Simulation summary

amorphous MoO3 with 4.1 OH per nm² (a model of molybdenum's native oxide), HfI4 adsorbed, 1.46 nm² cell
functional: r²SCAN+rVV10
remark: includes a rearrangement of the surface; one patch of a glass that a learned potential made
closest approach of the molecule's Hf to any surface O atom: 2.10 Å
closest approach of the molecule's I to any surface Mo atom: 3.08 Å
maximum adsorption-induced Hf–I bond stretching in the molecule: 14 %
net QTAIM (Bader) charge of the adsorbed species: 0.33 e

a-Al2O3 slab with 7.2 surface OH per nm², (cyclopentadienyl)trimethoxohafnium adsorbed, 1.11 nm² cell
functional: r²SCAN+rVV10
remark: one patch of a glass that a learned potential made; the slab has a lower form
closest approach of the molecule's Hf to any surface O atom: 2.10 Å
closest approach of the molecule's O to any surface Al atom: 1.89 Å
closest approach of the molecule's O to any surface H atom: 1.66 Å
maximum adsorption-induced Hf–O bond stretching in the molecule: 11 %
net QTAIM (Bader) charge of the adsorbed species: -0.06 e

hydroxylated m-ZrO2(-111) slab carrying 4.5 bridging OH per nm², HfCl4 adsorbed on a full inhibitor layer of butanal (bound by butanal + H* → C4H9O*; 3.0 per nm²), less one molecule per cell,, 1.33 nm² cell
functional: r²SCAN+rVV10
closest approach of the molecule's Hf to any surface O atom: 2.12 Å
z(Hf, precursor) − z(top heavy atom, undisturbed layer): -2.1 Å
net QTAIM (Bader) charge of the adsorbed species: -0.15 e

amorphous WO3 with 4.1 × 10¹⁴ OH/cm² (model of W native oxide), HfI4 adsorbed, 1.46 nm² cell
functional: r²SCAN+rVV10
remark: one patch of a glass that a learned potential made
closest approach of the molecule's Hf to any surface O atom: 2.08 Å
maximum adsorption-induced Hf–I bond stretching in the molecule: 6 %
net QTAIM (Bader) charge of the adsorbed species: 0.10 e